Nb7Co6 (#166) / DFT-r2SCAN / density: 8.92 g/cm³ / energy above competing phases: 41 meV/atom / cohesive energy: 5.72 eV/atom / states at Fermi level: 0.94 per eV per atom